DFT results

Compound  Space group  Case  Theory  Remark  Result
Co<sub>3</sub>Sr<sub>2</sub>O<sub>3</sub>S<sub>2</sub>  No. 55  -  GAM  not the ground state  net spin moment 0.81 μB/atom
Sn<sub>2</sub>Mo<sub>15</sub>Se<sub>19</sub>  No. 167  -2% biaxial strain in the (0001) plane  PET-MAD-S 1.6 (machine-learned potential)  -  mean atomic volume 22.0 Å³/atom